Simulation summary

A two-dimensional crystal of TiSeTe was studied in HSE03, where its computed E_g equals 0.00 eV.
Within PBE0, Pb2ZrTiO6 in Amm2 is found to have a computed E_g of 4.01 eV.
When unstrained TiN (rock-salt (B1), Fm-3m) is measured, the band gap is 0 eV (a metal, no gap). rock-salt TiN (uniaxial ε_[110] = +1.5%, ε_⊥ = 0) was studied in LDA, where its computed E_g equals 0.00 eV.
SiP2O7 in P2_1/c was studied in HSE06@PBE, where its computed E_g equals 7.43 eV.